a-SiO2 surface, OH coverage 4.1 nm⁻², reaction O-H* + O-Hf(OMe)3* → (O)2Hf(OMe)2* + MeOH (later ligand exchange; following O-H* + Hf(OMe)4 → O-Hf(OMe)3* + MeOH; the grafted Hf is bonded to one O and two OH of the surface), in-plane supercell area 1.45 nm²; transition-state theory on RPBE//r2SCAN+rVV10 (remark: r2SCAN+rVV10 missed its lab check on barriers; one patch of a glass that a learned potential made; the products lie above the transition state); decadic logarithm of the kinetic constant for passing over the barrier, k in s⁻¹, at 100 °C: 9.1; decadic logarithm of the kinetic constant for passing over the barrier, k in s⁻¹, at 200 °C: 9.8; decadic logarithm of the kinetic constant for passing over the barrier, k in s⁻¹, at 300 °C: 10.3; decadic logarithm of the kinetic constant for passing over the barrier, k in s⁻¹, at 400 °C: 10.6
gaseous Ti(NHMe)4, name: tetrakis(methylamido)titanium; binary-encounter-Bethe (BEB) theory on Hartree-Fock orbitals with an ωB97M-V threshold (remark: not checked against measurements; Hartree-Fock's electronic state may differ from DFT's); electron-impact ionisation rate coefficient for Maxwellian electrons at kT = 2 eV: 1.1e-15 m³/s; electron-impact ionisation rate coefficient for Maxwellian electrons at kT = 3 eV: 6.6e-15 m³/s; electron-impact ionisation rate coefficient for Maxwellian electrons at kT = 5 eV: 3.6e-14 m³/s; electron-impact ionisation rate coefficient for Maxwellian electrons at kT = 10 eV: 1.8e-13 m³/s
vapor-phase ligand metathesis of SiBr4 with AlCl3 giving SiBr3Cl and AlBrCl2; ωB97M-V//ωB97X-D3(BJ) (remark: not checked against measurements); activation enthalpy ΔH‡ at 298 K for the singlet pathway from isolated reactants: 58.0 kJ/mol
β-trisilicon tetranitride, (V_N–Si_N) defect complex, charge -1, spin 1/2, on the N site with 3 Si at a mean 1.74 Å and the N site with 3 Si at a mean 1.74 Å, about C1 symmetry, nucleus: Si with 3 N at 1.74 to 1.78 Å and 1 Si at 2.21 Å, 4.73 Å from the atom with the most spin; PBEsol on HSE06 geometries (remark: this charge is never the stable one; the isotropic part lacks core polarization); isotropic ²⁹Si hyperfine parameter A_iso: -175 MHz; ²⁹Si dipolar hyperfine coupling T (A∥ = a_iso + 2T): -12.5 MHz
cadmium(II) telluride (CdTe) (F-43m), decohesion between adjacent (110) planes, separated between two adjacent mixed Cd–Te layers, originally 2.32 Å apart; r²SCAN (remark: not checked against measurements); ideal work of separation to form two surfaces relaxed with (1×1) periodicity: 0.547 J/m²; unrelaxed work of separation (both surfaces combined): 1.027 J/m²; peak tensile stress in unrelaxed cleavage: 6.71 GPa; separation δ at maximum traction: 0.6 Å; rigid decohesion energy per bond crossing the cleavage plane: 0.97 eV
Si(100)-(2×1), with one OH and one H on each dimer, and every OH on the same side of the row, C atom (in C5H9N2, which has no bond to the surface; bonded to 3 H and N; C-N 1.45 Å) of reacted 1,3-dimethylimidazol-2-ylidene (turned into C5H9N2 (with H from the slab, with no bond to the surface)), coverage 0.85 per nm²; HSE06 ΔSCF on r2SCAN+rVV10 geometries (remark: not checked against measurements; other products may be lower); core-level C 1s binding-energy shift (relative to C bonded to 3 H and N in gaseous IMe): 0.49 eV
the aqueous cleavage of the Al-O bond of AlF2(H2O)-OAl(OH)2(H2O) (a cluster model of Al2O3) by HF2⁻, 3 further explicit waters, etchant at 1 mol/L, a path on which the metal first binds the new group; ωB97M-V/SMD//B3LYP-D4 (remark: this method missed its lab check; includes the metal's uptake of water; the metal may hold too few waters; forms with a further bridge, which can be much lower, were left out); free energy of the pre-reaction complex with respect to the isolated reactants at 25 °C: -10.5 kJ/mol; first transition-state free energy referenced to the reactants at infinite separation (aluminum–fluorine bond formation, 25 °C): 2.3 kJ/mol; relative Gibbs energy of intermediate 1 (bond intact, new group other than H2O on the metal center, 25 °C, separated reactants = 0): -57.0 kJ/mol; G(TS2) − G(separated reactants) for the Al–F bond-forming and H-transfer step at 25 °C: -30.8 kJ/mol; G(INT2) − G(separated reactants) at 25 °C (bond intact, new non-aqua ligand on the metal): -69.6 kJ/mol; relative Gibbs energy of TS3 (Al-O scission, 25 °C, separated reactants = 0): -40.7 kJ/mol
splitting of Ti(CH3)Cl2* into TiCl2* and CH3* on the Al3Ti(110) surface with aluminum as the outermost layer; r2SCAN+rVV10//rev-vdW-DF2 (remark: the same calculation in rev-vdW-DF2 missed its lab check; may include the slab's own magnetism); energy barrier for the surface reaction from the adsorbed initial state: 0.56 eV
rutile SnO2 (P42/mnm), Pd on Sn's site; DD-RSH-CAM; no-phonon line energy for electron trapping by the defect in charge state +1: 2.69 eV; Franck–Condon shift for electron capture at charge +1: 1.10 eV; mean phonon energy E_ph for capture of an electron by the +1 charge state: 51 meV; Huang–Rhys factor (lower bound) for electron capture in the +1 charge state: 21.5; classical nonradiative multiphonon (NMP) barrier for electron capture in charge state +1: 0.57 eV; emission peak energy for radiative electron capture in charge state +1: 1.59 eV
oxidation of the Ge–H bond in the germanium cluster model GeH(GeH3)2-H by HO2⁻ in water, 4 additional explicit water molecules, 1 M etchant, single-step oxidation; r2SCAN-D4/SMD//B3LYP-D4 (remark: this method missed its lab check; the change with temperature is unreliable; B3LYP-D4 and ωB97M-V disagree, so the saddle may be misplaced; ωB97M-V's barriers for Ge and SiGe are far above those from measured etch rates); base-10 logarithm of the per-bond Eyring rate in s⁻¹ at 80 °C and an etchant concentration of 1 mol L⁻¹: 0.9
gaseous MoMe(CO)3, name: tricarbonyl(methyl)molybdenum; ωB97M-V//ωB97X-D3(BJ) (remark: not checked against measurements; unsure, as CCSD(T) disagrees); adiabatic electron affinity EA_ad: 2.65 eV
gaseous bis(ethylcyclopentadienyl)ruthenium (Ru(EtCp)2), C atom (bonded to 3 C and Ru; one of 2 alike), isolated molecule; r2SCAN ΔSCF on r2SCAN+rVV10 geometries (remark: its lab check passed, but lacked some of these elements); C 1s binding energy (referenced to the vacuum level, calibrated to one measured line): 289.95 eV; C 1s BE shift from C with 4 bonded H neighbors in CH4 vapor: -0.89 eV; initial-state contribution to the C 1s core-level shift relative to C bonded to 4 H in gas-phase CH4: 0.99 eV; C 1s BE shift due to final-state effects, referenced to C with 4 bonded H neighbors in CH4 vapor: -1.88 eV
isolated system of one neutral boron atom and one neutral silver atom, positive sign corresponds to δ+ on Ag, lowest electronic state obtained; scalar-relativistic r2SCAN; electric dipole moment μ(r = 1.5 Å): 0.48 D; electric dipole moment μ(r = 1.6 Å): 0.78 D; electric dipole moment μ(r = 1.8 Å): 1.19 D
gas-phase dissociation BMe(NH2)⁺ → B(NH2)⁺ + CH3; ωB97M-V//ωB97X-D3(BJ) (remark: not checked against measurements); E_diss at 0 K: 5.96 eV
the reaction SiHF2* → SiF2* + H* on Mo(110); rev-vdW-DF2; d(Si–H) at the transition state for the bond being cleaved: 2.04 Å; magnitude of the imaginary frequency at the transition state in the rigid-slab approximation: 325 cm⁻¹; net charge on the adsorbate at the saddle point (Bader partitioning): -0.67 e; ΔZPE‡ (forward): -0.07 eV
hydroxylated monoclinic HfO2(-111), with 2.3 terminal OH and 2.3 bridging OH per nm², band of the bend of OH bonded to two Hf (the lower in wavenumber of 2 such; 3 modes per cell), 1.3 nm² cell; rev-vdW-DF2 (remark: not checked against measurements); IR intensity per cell with the field normal to the surface: 93 km/mol
the gas-phase reaction AlCl3(SMe2) → AlCl3 + Me2S; a collision-limit estimate on r2SCAN-D4//PBE0-D3(BJ) (remark: not checked against measurements); upper-bound log10 k(p→∞) at 200 °C, with k in s⁻¹: 4.1; upper-bound log10 k(p→∞) at 300 °C, with k in s⁻¹: 6.6; upper-bound log10 k(p→∞) at 400 °C, with k in s⁻¹: 8.2
gaseous SiBrI3, name: bromotriiodosilane; binary-encounter-Bethe (BEB) theory on Hartree-Fock orbitals with an ωB97M-V threshold (remark: not checked against measurements); electron-impact ionisation rate coefficient for Maxwellian electrons at kT = 2 eV: 8.6e-16 m³/s; electron-impact ionisation rate coefficient for Maxwellian electrons at kT = 3 eV: 6.8e-15 m³/s; electron-impact ionisation rate coefficient for Maxwellian electrons at kT = 5 eV: 4e-14 m³/s; electron-impact ionisation rate coefficient for Maxwellian electrons at kT = 10 eV: 1.8e-13 m³/s
gas-phase AlH(PH3) fragmentation yielding AlH and PH3; ωB97M-V//ωB97X-D3(BJ) (remark: not checked against measurements); dissociation energy at 0 K: 0.19 eV
the reaction Al(CH3)F* → AlF* + CH3* on Al/Ni-terminated NiAl(110); harmonic transition-state theory on RPBE//rev-vdW-DF2; base-10 logarithm of the forward reaction rate constant in s⁻¹ at 200 °C: 1.6; base-10 logarithm of the forward reaction rate constant in s⁻¹ at 300 °C: 3.4; base-10 logarithm of the forward reaction rate constant in s⁻¹ at 400 °C: 4.7; log10(k_rev/s⁻¹) at 300 °C, per site at unit coverages: 11.5
wurtzite GaN alloyed with Nd at 25% of the cation sites, stress-free, Ga36Nd12N48 SQS supercell, one configuration, monodomain; r2SCAN+rVV10 (remark: not checked against measurements); stiffness coefficient C11: 237 GPa; stiffness coefficient C12: 119 GPa; stiffness coefficient C13: 108 GPa; stiffness coefficient C33: 258 GPa; stiffness coefficient C44: 59 GPa
the gas-phase dissociative ionization e⁻ + RhCp(CO)(NMe3) → RhCp(NMe3)⁺ + CO + 2 e⁻; PBE0-D3(BJ)//ωB97X-D3(BJ) (remark: not checked against measurements); thermodynamic threshold (T = 0 K): 7.75 eV
Sc4BCl6 (Pbam), after r2SCAN structural relaxation, unit cell with c < a < b; LAK + Boltzmann transport with a constant mean free path (remark: the same calculation in r2SCAN missed its lab check; so anisotropic that a polycrystal's value can lie far from the mean); ordinary Hall coefficient R_0 at 295 K in a weak field parallel to a (negative for electron-like carriers): -16.2 ×10⁻¹⁰ m³/C; ordinary R_H (B ∥ b, B → 0, 295 K): -16.4 ×10⁻¹⁰ m³/C; low-field ordinary Hall coefficient R_H at 295 K for B ∥ c: -131 ×10⁻¹⁰ m³/C; orientationally averaged weak-field ordinary Hall coefficient at 295 K: -54.5 ×10⁻¹⁰ m³/C
gadolinium-doped Hf0.5Zr0.5O2 in the polar Pca2_1 phase, Gd on 6.25% of cation sites with compensating V_O on 1.56% of O sites, Hf15Zr15Gd2O63 SQS (one configuration), (001) film strained biaxially by -1%, collective polarization reversal, anions crossing the cation planes, Pbcm-mediated; r2SCAN+rVV10 (remark: 4f levels left out); average volume per cation in the transition-state structure: 33.00 Å³; computed band-gap energy (at the transition state): 3.88 eV